Calculations on Rb2CaThO4 (space group P2/m) with GGA-PBEsol yield a lowest zone-centre optic mode frequency (negative when imaginary) of 52.22 cm⁻¹, a mean high-frequency relative permittivity of 3.617 and a n_avg (long-wavelength limit, mean over directions) of 1.902. With optB88-vdW, we obtain for V2Mn (space group I4/mmm) a density of states N(E) averaged over approximately EF ± 0.2 eV of 0.509 states/eV per atom and a mean Fermi speed of 5.098 10⁵ m/s. Calculations on CdHg2SeTe2 (space group I-4m2) with DFT-LDA yield a second-order elastic constant C44 of 19.91 GPa, a Poisson's ratio from the Hill-averaged bulk and shear moduli of 0.367, a longitudinal sound velocity vl (polycrystalline) of 3.035 km s⁻¹, a speed of sound (shear waves, polycrystal) of 1.392 km s⁻¹ and a Debye temperature from elastic constants of 147.4 K. With HSE12s, we obtain for MoRuHg (space group I4mm) a calculated Eg of 0.0 eV. With GGA-PBEsol, we obtain for KSr2NSe (space group P4/mmm) a lowest zone-centre optic mode frequency (negative when imaginary) of -56.53 cm⁻¹, a reflectivity R(λ = 589 nm) of 19.26 %, an index of refraction n for 589 nm light of 2.440, a k (589 nm) of 0.505, an index of refraction n for 193 nm light of 1.237 and a k (193 nm) of 1.242. Calculations on Sc2RuPt (space group P4/mmm) with PET-OMat-S (machine-learned potential) yield a cell volume per atom of 17 Å³/atom. Calculations on Nb10CrRe (space group I4/mmm) with WC yield a density of states N(E) averaged over approximately EF ± 0.4 eV of 1.119 states/eV per atom. With r2SCAN+rVV10, we obtain for h-boron nitride (space group P63/mmc) (uniaxial strain ε = -1.5% along [1-100]) (remark: doubtful) a unit-cell edge length c of 6.527 Å. In the lab, unstrained BN (hexagonal (layered), P63/mmc) shows a = 2.504, c = 6.661 Å. With Stillinger-Weber (force field), we obtain for CdZnSSe (space group R3m) (uniaxial strain ε = -4.5% along [0001]) a cell volume per atom of 23 Å³/atom. With rev-vdW-DF2, we obtain for WPt2 (space group I4/mmm) (remark: without LO-TO splitting) a highest Γ-point phonon frequency of 178 cm⁻¹. Calculations on Ti4C5 (space group I4/m) (lattice parameters set to Ti4N5 values) with GGA-PBEsol yield a lowest zone-centre optic mode frequency (negative when imaginary) of 212.9 cm⁻¹. With rigid-ion Morse (force field), we obtain for alpha-strontium metasilicate (under biaxial strain of +0.8% in the (100) plane) a strain energy per atom of 0.656 meV per atom and an average in-plane normal stress (+ tensile, − compressive) of 0.848 GPa. Calculations on Mn5SbAs4 (space group Immm) with DFT-LDA yield a net magnetization of 1.9 Bohr magnetons per atom. With HSE, we obtain for Ba4O3 (space group P-43m) (under biaxial strain of +1.2% in the (111) plane) a calculated min. direct gap of 0.698 eV, a strain energy per atom of 1.581 meV per atom and an average in-plane normal stress (+ tensile, − compressive) of 0.659 GPa. Calculations on FrKBr2 (space group R-3m) with HSE yield a crystal density of 3.948 g/cc, a mean nearest-neighbor separation of 3.473 Å, an a-axis length of 4.979 Å, a unit-cell edge length c of 24.80 Å and an average nearest-neighbor distance at the 6-coordinate Br site of 3.546 Å. Calculations on BaMgW2O8 (space group I-4m2) with r²SCAN (remark: without LO-TO splitting) yield a highest Γ-point phonon frequency of 1008 cm⁻¹. Calculations on Ta2WO8 (space group Cm) with GGA-PBEsol (remark: doubtful: two programs disagree under PBEsol) yield a calculated Eg of 1.6 eV. Calculations on TiNb2Pt (space group Ama2) with optB88-vdW yield an E_f of -0.5 eV atom⁻¹. With PBEsol+DMFT, we obtain for nickel monogermanide (space group P4/nmm) a maximum long-time d-shell magnetic moment in the paramagnetic phase of 0.037 Bohr magnetons, a maximum short-time (τ = 0) d-shell moment of 0.978 Bohr magnetons and an effective mass enhancement of 1.163. With HSE, we obtain for AgLaZnIn2 (space group I4mm) an E_f of -0.4 eV atom⁻¹. Calculations on Hf3TeS2H3Br3 (space group Cm) with RPA@r2SCAN yield an E_f of -1.2 eV atom⁻¹. Calculations on CoAl4 (space group R-3m) with r²SCAN yield a net magnetization of 0.2 Bohr magnetons per atom. Calculations on AgBr3 (space group R-3m) with HSE yield a calculated min. direct gap of 1.544 eV. Calculations on trilithium arsenide (space group Fm-3m) with PET-OMAD-S (machine-learned potential) yield a lowest zone-centre optic mode frequency (negative when imaginary) of 185.7 cm⁻¹.